At the SCAN level, Sn4SeSTe2 [Pm] shows a theoretical VBM–CBM gap of 0.6 eV.
According to HISS, the BaMnP2Se8 (10-10) surface [P-3] (film 10.5 angstroms in thickness) has a theoretical VBM–CBM gap of 0.7 eV.
According to DFT-HSE06, a film with its surfaces parallel to the (111) planes of iridium aluminum boride Ir6Al2B (~9 Å thick, indexed on the ordered crystal's axes, outermost Al replaced by Ga) has a theoretical VBM–CBM gap of 0.0 eV.
At the HSEsol level, the (010) surface of InGa3PAs3 [P1] (6.0 Å film) shows a theoretical VBM–CBM gap of 0.9 eV.